DFT results

1. S substituting for Si at the CoSi₂(001)/Si(001) interface with a half monolayer of Co, impurity sheet density 1.69×10¹⁴ cm⁻²: DFT-HSE06 (remark: another sort of site lies lower; the contact is strongly strained; a lone dopant may differ; an idealized interface; the same calculation in r2SCAN failed its lab check) energy on the substitutional site in the interior of Si relative to the main interface site 1.77 eV, relative energy (Si site in the 3rd Si atomic layer vs. main interface site) 0.85 eV, energy change on moving from the main interface site to an interstitial site in the interface 0.01 eV, energy at the Si site in the second atomic layer of CoSi₂ relative to the main interface site 0.00 eV, ΔE (substituting for Si in bulk CoSi₂, relative to the main interface site) 0.94 eV
2. In(101) in contact with β-NaFeO2-type MgSiN₂(010): r2SCAN+rVV10 (remark: this method failed its lab check) ideal work of separation (W_sep) 0.94 J/m², work of adhesion (capped at twice the metal surface energy) 0.94 J/m²
3. Au(001) on BN(110) (zinc blende structure): r2SCAN+rVV10 separation between the metal and substrate slabs 2.26 Å
4. Hf₅Sn₃ contact on 6H-SiC(0001): DFT-r2SCAN interfacial energy per unit area (γ_int) 1.66 J/m²
5. TeO₂(110) (P4₁2₁2)/SrMg₂As₂(0001) (P3̄m1) interface: r2SCAN+rVV10 with HSE06 band edges VBO (TeO₂ relative to SrMg₂As₂) -2.05 eV, CBO (TeO₂ relative to SrMg₂As₂) 0.22 eV
6. Os contact on GaN(0001): r2SCAN with HSE06 band edges (remark: this method failed its lab check) electron barrier height 1.97 eV, hole barrier height 1.18 eV
7. MoNi₃ contact on α-Ga₂O₃(0001): r2SCAN with HSE06 band edges (remark: this method failed its lab check) electron barrier height 1.05 eV, hole barrier height 3.58 eV
8. amorphous Al2Sr2O5 on monolayer WS2: r2SCAN with hybrid band edges (remark: a learned potential made the glass; this method failed its lab check) conduction band offset (Al₂Sr₂O₅ relative to WS₂) 3.237 eV, valence band offset (hole barrier) 0.817 eV